DFT results

compound & space group & system & functional & remark & result \\
\hline
SnRuBa2O6 & Fm-3m & - & r2SCAN & doubtful: it includes the strain energy of another functional's geometry & ΔEf -2.18 eV per atom \\
MnVP & P4/nmm & - & PBE & - & calculated E_gap 0.00 eV \\
Ni2B & I4/mcm & (100) slab, 9.9 Å film & PBEsol & - & work function Φ 4.25 eV \\
Al2BaTe4 & I422 & (100) slab, 8.5 Å film & PBEsol & - & surface energy per unit area 0.22 J m⁻² \\